We ran r2SCAN+rVV10 on t-hafnium oxide and found that its W_ad on Ag(001) (r²SCAN+rVV10) is 0.85 J/m2, its r2SCAN+rVV10 interfacial energy with Ag(001) is 1.99 J/m2 and its r2SCAN+rVV10 wetting ratio with Ag(001) is 0.33.